DFT results

- Hg2SbPO4I2 (space group Pm): rVV10 harmonic average of the effective mass of holes over crystal directions 3.053 m_e, Γ-point frequency of the computational cell's topmost phonon branch 756.1 cm⁻¹